Calculated properties

LiNbO3-type MgTiO3, substitutional cobalt impurity at the magnesium site by DFT-HSE06 -> ε(3+/2+) − Ev 0.12 eV, Ec − ε(3+/2+) 4.99 eV, ε(2+/+) − Ev 0.98 eV, Ec − ε(2+/+) 4.13 eV, ε(+/0) − Ev 1.91 eV, Ec − ε(+/0) 3.20 eV
wurtzite AlN in P63mc, C on Al's site by DFT-HSE06 -> ε(+/0) − Ev 3.97 eV, Ec − ε(+/0) 1.63 eV, ε(0/-) − Ev 4.04 eV, Ec − ε(0/-) 1.56 eV
Tb3ONSe2 in C2/m, missing nitrogen atom by DFT-HSE06 (remark: further charges may be stable; 4f levels left out) -> ε(3+/2+) − Ev 1.13 eV, Ec − ε(3+/2+) 1.80 eV, ε(2+/+) − Ev 1.80 eV, Ec − ε(2+/+) 1.14 eV
Ba3As2P4O16 in C2/c, arsenic self-interstitial by r²SCAN with HSE06 band edges (remark: further charges may be stable) -> ε(3+/2+) − Ev 2.44 eV, Ec − ε(3+/2+) 3.72 eV, ε(2+/+) − Ev 2.46 eV, Ec − ε(2+/+) 3.71 eV, ε(+/0) − Ev 2.77 eV, Ec − ε(+/0) 3.40 eV